Th2SbON (I-4m2, #119) by r2SCAN -> high-frequency dielectric constant ε_∞ (r2SCAN) 12.99
GaSbO4 (Pnc2) by r2SCAN+rVV10 -> ρ_calc 6.73 g cm⁻³, cohesive energy 4.72 eV per atom [experiment: GaSbO4 (tetragonal, P42/mnm): density 6.57 g/cm³ (powder, from lattice parameters, X-ray density)]
WRuP (Pnma) by PBE -> total magnetic moment per atom 0.00 μB per atom
BaPbTeO6 (P312) by r2SCAN -> total magnetic moment per atom 0.00 μB per atom